DFT results

Calculations on As4HfNi2Pd2Ti2 [#6] with DFT (r2SCAN) yield an EFG tensor eigenvalue Vzz for Hf of -6.35 ×10²¹ V/m², a η of the EFG at Hf of 0.06, an unsigned quadrupole coupling constant (QCC) of Hf of 518 MHz and a maximum hafnium nuclear quadrupole resonance (NQR) frequency of 111 MHz.
Calculations on CuIrLaZn [#160] with DFT (r2SCAN) yield an EFG tensor eigenvalue Vzz for La of -10.8 ×10²¹ V/m², a η of the EFG at La of 0.00, an unsigned quadrupole coupling constant (QCC) of La of 53.6 MHz, a maximum lanthanum nuclear quadrupole resonance (NQR) frequency of 11.5 MHz, an EFG tensor eigenvalue Vzz for Cu of 6.14 ×10²¹ V/m² and a η of the EFG at Cu of 0.00.
With DFT (r2SCAN), we obtain for CKN6O2 [#2] an EFG tensor eigenvalue Vzz for K of -1.55 ×10²¹ V/m², a η of the EFG at K of 0.49, an unsigned quadrupole coupling constant (QCC) of K of 2.27 MHz, a maximum potassium nuclear quadrupole resonance (NQR) frequency of 1.18 MHz, an EFG tensor eigenvalue Vzz for C of -1.51 ×10²¹ V/m² and a η of the EFG at C of 0.45.
With DFT (r2SCAN), we obtain for CaIn2Pd2 [#11] an EFG tensor eigenvalue Vzz for Ca of 4.01 ×10²¹ V/m², a η of the EFG at Ca of 0.22, an unsigned quadrupole coupling constant (QCC) of Ca of 3.95 MHz and a maximum calcium nuclear quadrupole resonance (NQR) frequency of 0.843 MHz.
With r²SCAN+rVV10, we obtain for CdRbS3Sc [#11] an EFG tensor eigenvalue Vzz for Sc of 1.59 ×10²¹ V/m², a η of the EFG at Sc of 0.85, an unsigned quadrupole coupling constant (QCC) of Sc of 8.48 MHz and a maximum scandium nuclear quadrupole resonance (NQR) frequency of 1.68 MHz.
With DFT (r2SCAN), we obtain for AgCa2IrN [#123] an EFG tensor eigenvalue Vzz for Ca of -3.66 ×10²¹ V/m², a η of the EFG at Ca of 0.63, an unsigned quadrupole coupling constant (QCC) of Ca of 3.61 MHz, a maximum calcium nuclear quadrupole resonance (NQR) frequency of 0.742 MHz, an EFG tensor eigenvalue Vzz for Ag of -3.54 ×10²¹ V/m² and a η of the EFG at Ag of 0.00.
With r²SCAN+rVV10, we obtain for C7H5ClO2Ru [#14] an EFG tensor eigenvalue Vzz for Ru of 11.5 ×10²¹ V/m², a η of the EFG at Ru of 0.74, an unsigned quadrupole coupling constant (QCC) of Ru of 128 MHz, a maximum ruthenium nuclear quadrupole resonance (NQR) frequency of 35.5 MHz, an EFG tensor eigenvalue Vzz for Cl of 20.9 ×10²¹ V/m² and a η of the EFG at Cl of 0.04.
With DFT (r2SCAN), we obtain for MgZr8 [#139] an EFG tensor eigenvalue Vzz for Mg of 0.10 ×10²¹ V/m², a η of the EFG at Mg of 0.00, an unsigned quadrupole coupling constant (QCC) of Mg of 0.468 MHz and a maximum magnesium nuclear quadrupole resonance (NQR) frequency of 0.140 MHz.
With DFT (r2SCAN), we obtain for CoTi6Zn [#139] an EFG tensor eigenvalue Vzz for Co of -1.72 ×10²¹ V/m², a η of the EFG at Co of 0.02, an unsigned quadrupole coupling constant (QCC) of Co of 17.5 MHz, a maximum cobalt nuclear quadrupole resonance (NQR) frequency of 3.74 MHz, an EFG tensor eigenvalue Vzz for Zn of -1.25 ×10²¹ V/m² and a η of the EFG at Zn of 0.02.
Calculations on ZnCoMnF6 [P-31c] with r²SCAN+U yield an EFG tensor eigenvalue Vzz for Zn of 1.49 ×10²¹ V/m², a η of the EFG at Zn of 0.00, an unsigned quadrupole coupling constant (QCC) of Zn of 4.41 MHz, a maximum zinc nuclear quadrupole resonance (NQR) frequency of 1.32 MHz, an EFG tensor eigenvalue Vzz for Co of 9.70 ×10²¹ V/m² and a η of the EFG at Co of 0.00.
With r²SCAN+rVV10, we obtain for BiY2 [#129] an EFG tensor eigenvalue Vzz for Bi of 0.28 ×10²¹ V/m², a η of the EFG at Bi of 0.00, an unsigned quadrupole coupling constant (QCC) of Bi of 2.82 MHz and a maximum bismuth nuclear quadrupole resonance (NQR) frequency of 0.471 MHz.
Calculations on MgMnSb2S4Br2 [C2/m] with r²SCAN+rVV10 yield an EFG tensor eigenvalue Vzz for Br of -9.36 ×10²¹ V/m², a η of the EFG at Br of 0.15, an unsigned quadrupole coupling constant (QCC) of Br of 69.8 MHz and a maximum bromine nuclear quadrupole resonance (NQR) frequency of 35.1 MHz.
Calculations on K2MgS6Zr2 [#12] with r²SCAN+rVV10 yield an EFG tensor eigenvalue Vzz for K of -2.27 ×10²¹ V/m², a η of the EFG at K of 0.08, an unsigned quadrupole coupling constant (QCC) of K of 3.31 MHz, a maximum potassium nuclear quadrupole resonance (NQR) frequency of 1.66 MHz, an EFG tensor eigenvalue Vzz for Mg of -0.118 ×10²¹ V/m² and a η of the EFG at Mg of 0.33.
Calculations on CaInMg [#139] with DFT (r2SCAN) yield an EFG tensor eigenvalue Vzz for Ca of -0.24 ×10²¹ V/m², a η of the EFG at Ca of 0.00, an unsigned quadrupole coupling constant (QCC) of Ca of 0.238 MHz, a maximum calcium nuclear quadrupole resonance (NQR) frequency of 0.051 MHz, an EFG tensor eigenvalue Vzz for Mg of 0.89 ×10²¹ V/m² and a η of the EFG at Mg of 0.47.
Calculations on Sc3Ni [Pnma] with DFT (r2SCAN) yield an EFG tensor eigenvalue Vzz for Ni of 6.04 ×10²¹ V/m², a η of the EFG at Ni of 0.61, an unsigned quadrupole coupling constant (QCC) of Ni of 23.7 MHz and a maximum nickel nuclear quadrupole resonance (NQR) frequency of 12.6 MHz.
Calculations on F4KLa [#62] with DFT (r2SCAN) yield an EFG tensor eigenvalue Vzz for K of 1.37 ×10²¹ V/m², a η of the EFG at K of 0.72, an unsigned quadrupole coupling constant (QCC) of K of 2.00 MHz, a maximum potassium nuclear quadrupole resonance (NQR) frequency of 1.08 MHz, an EFG tensor eigenvalue Vzz for La of -4.48 ×10²¹ V/m² and a η of the EFG at La of 0.54.
With r²SCAN+rVV10, we obtain for CuGa2Te4 [#111] an EFG tensor eigenvalue Vzz for Cu of -0.67 ×10²¹ V/m², a η of the EFG at Cu of 0.00, an unsigned quadrupole coupling constant (QCC) of Cu of 3.54 MHz, a maximum copper nuclear quadrupole resonance (NQR) frequency of 1.77 MHz, an EFG tensor eigenvalue Vzz for Ga of -0.86 ×10²¹ V/m² and a η of the EFG at Ga of 0.10.
With DFT (r2SCAN), we obtain for cubic AlNdO3 an EFG tensor eigenvalue Vzz for Nd of 0.00 ×10²¹ V/m², an EFG tensor eigenvalue Vzz for Al of 0.00 ×10²¹ V/m², an EFG tensor eigenvalue Vzz for O of 1.01 ×10²¹ V/m², a η of the EFG at O of 0.00, an unsigned quadrupole coupling constant (QCC) of O of 0.627 MHz and a maximum oxygen nuclear quadrupole resonance (NQR) frequency of 0.188 MHz.
With r²SCAN+rVV10, we obtain for AcIN2Np [#11] an EFG tensor eigenvalue Vzz for Ac of 22.2 ×10²¹ V/m², a η of the EFG at Ac of 0.33, an EFG tensor eigenvalue Vzz for I of -7.13 ×10²¹ V/m², a η of the EFG at I of 0.76, an unsigned quadrupole coupling constant (QCC) of I of 119 MHz and a maximum iodine nuclear quadrupole resonance (NQR) frequency of 32.6 MHz.
With DFT (r2SCAN), we obtain for Cu4PdPt5 [#123] an EFG tensor eigenvalue Vzz for Pd of 1.22 ×10²¹ V/m², a η of the EFG at Pd of 0.00, an unsigned quadrupole coupling constant (QCC) of Pd of 19.5 MHz and a maximum palladium nuclear quadrupole resonance (NQR) frequency of 5.86 MHz.
Calculations on Mg4InGa2 [R-3m] with DFT (r2SCAN) yield an EFG tensor eigenvalue Vzz for In of 1.54 ×10²¹ V/m², a η of the EFG at In of 0.00, an unsigned quadrupole coupling constant (QCC) of In of 28.8 MHz, a maximum indium nuclear quadrupole resonance (NQR) frequency of 4.79 MHz, an EFG tensor eigenvalue Vzz for Ga of 1.10 ×10²¹ V/m² and a η of the EFG at Ga of 0.00.
With DFT (r2SCAN), we obtain for AsCd2Ge2P3 [#5] an EFG tensor eigenvalue Vzz for Cd of 5.49 ×10²¹ V/m², a η of the EFG at Cd of 0.20, an EFG tensor eigenvalue Vzz for Ge of 0.33 ×10²¹ V/m², a η of the EFG at Ge of 0.92, an unsigned quadrupole coupling constant (QCC) of Ge of 1.56 MHz and a maximum germanium nuclear quadrupole resonance (NQR) frequency of 0.241 MHz.
Calculations on Br6CrK2Tl [#14] with r²SCAN+U+rVV10 yield an EFG tensor eigenvalue Vzz for Cr of 0.60 ×10²¹ V/m², a η of the EFG at Cr of 0.59, an unsigned quadrupole coupling constant (QCC) of Cr of 2.19 MHz and a maximum chromium nuclear quadrupole resonance (NQR) frequency of 1.16 MHz.
With DFT (r2SCAN), we obtain for O6SrTeTi [#163] an EFG tensor eigenvalue Vzz for Sr of -3.41 ×10²¹ V/m², a η of the EFG at Sr of 0.00, an unsigned quadrupole coupling constant (QCC) of Sr of 25.2 MHz, a maximum strontium nuclear quadrupole resonance (NQR) frequency of 4.19 MHz, an EFG tensor eigenvalue Vzz for Ti of 1.65 ×10²¹ V/m² and a η of the EFG at Ti of 0.00.
Calculations on InS6Zr3 [#11] with DFT (r2SCAN) yield an EFG tensor eigenvalue Vzz for In of -5.71 ×10²¹ V/m², a η of the EFG at In of 0.21, an unsigned quadrupole coupling constant (QCC) of In of 107 MHz and a maximum indium nuclear quadrupole resonance (NQR) frequency of 17.7 MHz.
With r²SCAN+U, we obtain for Cs11LiMn4O16 [#121] an EFG tensor eigenvalue Vzz for Li of 0.115 ×10²¹ V/m², a η of the EFG at Li of 0.00, an unsigned quadrupole coupling constant (QCC) of Li of 0.111 MHz, a maximum lithium nuclear quadrupole resonance (NQR) frequency of 0.056 MHz, an EFG tensor eigenvalue Vzz for Mn of -0.47 ×10²¹ V/m² and a η of the EFG at Mn of 0.43.
With r²SCAN+rVV10, we obtain for SeSnSrTe [#25] an EFG tensor eigenvalue Vzz for Te of 26.4 ×10²¹ V/m², a η of the EFG at Te of 0.29, an EFG tensor eigenvalue Vzz for Se of -19.3 ×10²¹ V/m² and a η of the EFG at Se of 0.59.
Calculations on Ba8IP5 [#82] with r²SCAN+rVV10 yield an EFG tensor eigenvalue Vzz for I of 3.33 ×10²¹ V/m², a η of the EFG at I of 0.00, an unsigned quadrupole coupling constant (QCC) of I of 55.5 MHz and a maximum iodine nuclear quadrupole resonance (NQR) frequency of 16.6 MHz.
Calculations on MgI2·H2O [#62] with r²SCAN+rVV10 yield an EFG tensor eigenvalue Vzz for Mg of -1.49 ×10²¹ V/m², a η of the EFG at Mg of 0.11, an unsigned quadrupole coupling constant (QCC) of Mg of 7.17 MHz, a maximum magnesium nuclear quadrupole resonance (NQR) frequency of 2.14 MHz, an EFG tensor eigenvalue Vzz for O of -16.1 ×10²¹ V/m² and a η of the EFG at O of 0.64.
With DFT (r2SCAN), we obtain for C3In3Ti2V4 [#15] an EFG tensor eigenvalue Vzz for Ti of 1.95 ×10²¹ V/m², a η of the EFG at Ti of 0.27, an unsigned quadrupole coupling constant (QCC) of Ti of 11.7 MHz and a maximum titanium nuclear quadrupole resonance (NQR) frequency of 2.48 MHz.
With r²SCAN+U, we obtain for F4K2Mn [#139] an EFG tensor eigenvalue Vzz for K of -1.37 ×10²¹ V/m², a η of the EFG at K of 0.00, an unsigned quadrupole coupling constant (QCC) of K of 2.00 MHz, a maximum potassium nuclear quadrupole resonance (NQR) frequency of 0.998 MHz, an EFG tensor eigenvalue Vzz for Mn of -0.92 ×10²¹ V/m² and a η of the EFG at Mn of 0.00.
Calculations on IPuSe [#59] with r²SCAN+rVV10 yield an EFG tensor eigenvalue Vzz for Se of 2.10 ×10²¹ V/m², a η of the EFG at Se of 0.99, an EFG tensor eigenvalue Vzz for I of -12.0 ×10²¹ V/m², a η of the EFG at I of 0.07, an unsigned quadrupole coupling constant (QCC) of I of 199 MHz and a maximum iodine nuclear quadrupole resonance (NQR) frequency of 59.7 MHz.